At the LDA level, the (0001) face of Pt2 Re1 (space group P3̄m1) shows a surface energy of 1.94 J/m2.
According to r2SCAN, O2 Rb1 Sc1 (space group P6₃/mmc) has a shear modulus of 63 GPa and a Young's modulus of 158 GPa.
At the HSE06 level, cubic LAO shows a calculated band gap of 4.88 eV. As measured, LaAlO3 (phase not stated) has a band gap of 5.8 eV.
According to r2SCAN, the (401) face of Al2 Ni2 O7 (space group C2/m) (spin-restricted) has a surface energy of 0.88 J/m2.